Simulation summary

formula & space group & theory & volume [A^3/atom] \\
\hline
Al₂B₂GaN₅ & Imm2 & PET-MAD-S 1.6 (machine-learned potential) & 8.6 \\
Hf₂SSe₇SnZr & Cm & r2SCAN+rVV10 & 25.9 \\
CaSn₂Zn₂ & Fmmm & SG4 & 22.8 \\
NiGaSi2O6 & R3 & PET-OMat-S (machine-learned potential) & 9.3 \\
AsAuCuK₄P & Cm & HSE06 & 28.3 \\
Ni₂Ru₆ScY₃ & R3m & MACE-MPA-0 (machine-learned potential) & 17.1 \\
C₂CdPTa₄ & Amm2 & PET-MAD-S 1.6 (machine-learned potential) & 14.6 \\
TiTa2NbC4 & P4mm & r2SCAN & 10.9 \\
Hf₂NTi & Immm & PET-MAD-S 1.6 (machine-learned potential) & 16.2 \\
CsKCa2Sb2 & P4mm & r2SCAN & 41.8 \\
BiGe₂Sb₃Se₈ & Pm & rev-vdW-DF2 & 26.4 \\
C₇HfSi₆ & Imm2 & PBEsol & 11.0 \\
Br₂Cl₄Rb₂Ti & I4/mmm & r2SCAN+D3(BJ)-ATM & 28.7 \\
Mg5YAg6 & P2/m & PBEsol & 18.8 \\
AuCu₂Lu₄Pd & Pm & PBEsol & 20.3 \\
CdHg₃S₄ & Pm3̄m & r2SCAN+rVV10 & 20.7 \\